First-principles data

MACE-MPA-0 (machine-learned potential) run on FeMn4Ni4 [I4/mmm] (remark: not the ground state) finished: incompressibility = 99 GPa